Simulation summary

[GGA-PBEsol] HgTe (P63/mmc): electronic DOS in a window of about ±0.2 eV centered on the Fermi energy = 0.541 states/eV per atom
[PBEsol+U] Pt3TcO6 (Cmmm): electronic DOS in a window of about ±0.2 eV centered on the Fermi energy = 0.421 states/eV per atom
[GGA-PBEsol] Cu3Ge (Pm-3m), +1.5% [001]/[110] shear strain: electronic DOS in a window of about ±0.2 eV centered on the Fermi energy = 0.310 states/eV per atom, Fermi velocity averaged over the Fermi surface = 9.808 10⁵ m/s, energy relative to the unstrained structure = 0.637 meV/atom, tangential stress = 1.077 GPa
[MN12-L] Al8W (I4/mmm), +1% biaxial strain parallel to (001): electronic DOS in a window of about ±0.2 eV centered on the Fermi energy = 0.457 states/eV per atom
[HSE] V7Ta (I4/mmm), under 8 GPa pressure: electronic DOS in a window of about ±0.2 eV centered on the Fermi energy = 1.206 states/eV per atom
[HSE] Sr2RhCdN (P4/mmm), on the lattice of Sr2RhZnN: electronic DOS in a window of about ±0.2 eV centered on the Fermi energy = 0.236 states/eV per atom
[GGA-PBEsol] monoclinic NbTe2 (C2/m), +3% biaxial strain in the (010) plane: electronic DOS in a window of about ±0.2 eV centered on the Fermi energy = 0.412 states/eV per atom, energy relative to the unstrained structure = 10.79 meV/atom, mean in-plane normal stress in the tension-positive convention = 2.400 GPa
[DFT-LDA] TaS3 (Cmcm): electronic DOS in a window of about ±0.2 eV centered on the Fermi energy = 0.226 states/eV per atom
[r2SCAN+SOC] Ru5W2 (R-3m), +1.2% biaxial strain parallel to (0001): electronic DOS in a window of about ±0.2 eV centered on the Fermi energy = 1.098 states/eV per atom
[PBEsol+SOC] SmSF (P4/nmm): electronic DOS in a window of about ±0.2 eV centered on the Fermi energy = 2.530 states/eV per atom, largest atomic spin magnetic moment = 5.072 μ_B, maximum magnitude of the site-projected orbital moment = 2.191 μ_B
[GGA-PBEsol] CuPtBa2 (R3m): electronic DOS in a window of about ±0.2 eV centered on the Fermi energy = 0.912 states/eV per atom, Fermi velocity averaged over the Fermi surface = 3.038 10⁵ m/s
[vdW-DF-cx] Al4IrRh3 (P4/mmm), +2% biaxial strain parallel to (110): electronic DOS in a window of about ±0.2 eV centered on the Fermi energy = 0.353 states/eV per atom
[GGA-PBEsol] TcPb2O4 (I4/mmm): electronic DOS in a window of about ±0.2 eV centered on the Fermi energy = 0.305 states/eV per atom
[TM] In4PdPt (P4/mmm), lattice parameters set to PtPdSn4 values: electronic DOS in a window of about ±0.2 eV centered on the Fermi energy = 0.413 states/eV per atom
[HSE] Sn2Pt5 (P4/mmm), under uniaxial strain of +2% in the [110] direction, other dimensions fixed: electronic DOS in a window of about ±0.2 eV centered on the Fermi energy = 0.165 states/eV per atom
[r2SCAN+D3(BJ)] SnTi2Se6 (P-31m), under 2 GPa pressure: electronic DOS in a window of about ±0.2 eV centered on the Fermi energy = 0.220 states/eV per atom